First-principles data

Compound, Space group, System, Functional, μ(C) [Bohr magnetons]
cobalt, Fm3̄m, "C-C pair (interstitial C), pair at 4.33 Å in a cell of 108 lattice sites, no bridging host atoms, 6 Co in the first shell of each C", r²SCAN, 0.14